DFT results

r2SCAN+U predicts that V4W5O25 in I-4 has a magnetic moment per atom of 0.00 μB per atom.
HSE06 hybrid DFT predicts that CaGe₃Se₄ in R3 has a magnetic moment per atom of 0.00 μB per atom.
DFT-LDA gives AgRh₂Ir₃Sb₄Te₂Se₆ in P3̄ a magnetic moment per atom of 0.00 μB per atom.
r2SCAN+rVV10 predicts that KAg₃Sn₄Ge₃Si₃As₁₂ in R3 has a magnetic moment per atom of 0.00 μB per atom.
r2SCAN meta-GGA predicts that Sc2Ti2O7 in Fd-3m has a magnetic moment per atom of 0.00 μB per atom.
r2SCAN meta-GGA gives SrOs₃PtSb₁₂ in R3̄ a magnetic moment per atom of 0.00 μB per atom.
HSE06 hybrid DFT predicts that Rb₂As₃ in Fddd has a magnetic moment per atom of 0.00 μB per atom.
r2SCAN meta-GGA predicts that YOF in P-4 has a magnetic moment per atom of 0.00 μB per atom.
r2SCAN+rVV10 gives NH4K6Na4Be6In4AlF30 in R3m a magnetic moment per atom of 0.00 μB per atom.
r2SCAN meta-GGA predicts that TiAl₉ in Cmmm has a magnetic moment per atom of 0.00 μB per atom.
r2SCAN meta-GGA gives CuFe4AlS8 in P-4 a magnetic moment per atom of 0.00 μB per atom.
HSE06 hybrid DFT predicts that Ca₃Sc₄O₈ in R3̄m has a magnetic moment per atom of 0.00 μB per atom.
r2SCAN meta-GGA gives KSrI₃ in R3c a magnetic moment per atom of 0.00 μB per atom.
r2SCAN meta-GGA gives BaLa₂MnN₅ in I4/mcm a magnetic moment per atom of 0.01 μB per atom.
r2SCAN+rVV10 predicts that PbGe₂O₆ in P3̄1m has a magnetic moment per atom of 0.00 μB per atom.
r2SCAN meta-GGA gives K₃V₅O₁₄ in P1̄ a magnetic moment per atom of 0.00 μB per atom.
r2SCAN meta-GGA gives ReOsB₄ in P6̄m2 a magnetic moment per atom of 0.00 μB per atom.
r2SCAN+rVV10 gives KVMoO₆ in Cm a magnetic moment per atom of 0.00 μB per atom.
r2SCAN meta-GGA predicts that Co₄AlB₄ in Immm has a magnetic moment per atom of 0.00 μB per atom.
r2SCAN meta-GGA gives Pr₄TmPb₃Ge in Cmc2₁ (remark: 4f moments left out) a magnetic moment per atom of 0.00 μB per atom.
r2SCAN+rVV10 gives TlAgMn₃Te₄ in Ima2 a magnetic moment per atom of 0.00 μB per atom.
r2SCAN+rVV10 predicts that BiAuTe in C2/c has a magnetic moment per atom of 0.00 μB per atom.
r2SCAN meta-GGA gives Bi₂Si₂O₇ in P2₁/c a magnetic moment per atom of 0.00 μB per atom.
DFT (PBEsol) gives monoclinic CoGe in C2/m a magnetic moment per atom of 0.00 μB per atom.
r2SCAN meta-GGA predicts that pyrite-type OsTe₂ has a magnetic moment per atom of 0.00 μB per atom.
r2SCANh predicts that chalcopyrite BeSiN2 in I-42d has a magnetic moment per atom of 0.00 μB per atom.
r2SCAN+rVV10 gives Ca4SnO5 in I4/m a magnetic moment per atom of 0.00 μB per atom.
r2SCAN meta-GGA predicts that TiIr₃O₈ in Immm has a magnetic moment per atom of 0.00 μB per atom.
HSE06 hybrid DFT predicts that Cu₃AgSnP₁₀ in R3m has a magnetic moment per atom of 0.00 μB per atom.
r2SCAN meta-GGA gives CuAgP₄ in P2₁ a magnetic moment per atom of 0.00 μB per atom.
HSE06 hybrid DFT predicts that HgAl2SiP4 in I-42m has a magnetic moment per atom of 0.00 μB per atom.
r2SCAN+D4 gives Bi2S3 in R-3m a magnetic moment per atom of 0.00 μB per atom.